Computed values

monoclinic Bi2Li2SrBaTe6 (space group No. 6)
functional: HSE06
energy of mixing from BaLiBiTe3 and SrLiBiTe3 in the P21/m structure: 2.560 meV/atom